Computed values

DFT (r2SCAN) gives NaCl-type SnTe (remark: doubtful: it includes the strain energy of another functional's geometry) a ΔE (vs. Cmcm phase) of -31.04 meV atom⁻¹.

DFT (LDA) gives cubic GeS (No. 225) a ΔE (vs. Cmcm phase) of -8.99 meV atom⁻¹.

PW91 predicts that cubic Ag2S (No. 225) (remark: doubtful: it includes the strain energy of another functional's geometry) has a ΔE (vs. Cmcm phase) of 74.14 meV atom⁻¹.

MACE-MPA-0+D3(BJ) (machine-learned potential) gives tetragonal SrHfO3 (No. 140) a ΔE (vs. Cmcm phase) of 2.25 meV atom⁻¹.

PBEsol+D3(BJ) gives CuSe (P4/nmm) (remark: doubtful: it includes the strain energy of another functional's geometry) a ΔE (vs. Cmcm phase) of 9.87 meV atom⁻¹.

DFT (PBEsol) gives α-cristobalite SiO2 a ΔE (vs. Cmcm phase) of -10.00 meV atom⁻¹.

DFT (PBE) predicts that MgTi2O5 (Pmmn) has a ΔE (vs. Cmcm phase) of 142.4 meV atom⁻¹.

DFT (LDA) gives c-Si (remark: doubtful: it includes the strain energy of another functional's geometry) a ΔE (vs. Cmcm phase) of -98.85 meV atom⁻¹.

GFN1-xTB (tight binding) predicts that rock-salt PbSe (started as R3m) has a ΔE (vs. Cmcm phase) of 12.32 meV atom⁻¹.

DFT (LDA) gives hexagonal InI (No. 194) (remark: doubtful: it includes the strain energy of another functional's geometry) a ΔE (vs. Cmcm phase) of 160.0 meV atom⁻¹.

DFT (r2SCAN) gives hexagonal SnS (No. 194) (remark: doubtful: it includes the strain energy of another functional's geometry) a ΔE (vs. Cmcm phase) of 147.4 meV atom⁻¹.

DFT (r2SCAN) gives cubic perovskite CaTiO3 (started as Pm-3m) a ΔE (vs. Cmcm phase) of 51.39 meV atom⁻¹.

DFT (LDA) predicts that alpha-SnSe (Pnma) has a ΔE (vs. Cmcm phase) of -0.92 meV atom⁻¹.

PET-OMAD-S (machine-learned potential) gives tetragonal HgS (No. 139) (remark: doubtful: it includes the strain energy of another functional's geometry) a ΔE (vs. Cmcm phase) of -89.89 meV atom⁻¹.

PET-OMAD-S (machine-learned potential) gives tetragonal Ge2Si (No. 139) a ΔE (vs. Cmcm phase) of 324.3 meV atom⁻¹.

DFT (PBEsol) gives ilmenite TiFeO3 (R-3) (remark: doubtful: it includes the strain energy of another functional's geometry) a ΔE (vs. Cmcm phase) of -131.5 meV atom⁻¹.